Task: estimate the DFT-PBEsol result for Sc on Fe's site in bcc Fe (Im-3m).
Answer: local magnetic moment on the solute atom -0.2 μ_B and defect-induced magnetic moment change ΔM -4.1 μ_B

Q: What does DFT-r2SCAN give for substitutional cobalt on the tantalum site (Co(Ta)) in cubic TaC (remark: not checked against measurements)?
A: The local magnetic moment on the solute atom is 1.9 μ_B, the defect-induced magnetic moment change ΔM is 2.3 μ_B, the biaxial strain coefficient of the formation energy, (001) plane, tensile strain positive is 64 meV/% and the dE_f/dε (uniaxial stress ∥ [100], tensile ε > 0) is 27 meV/%.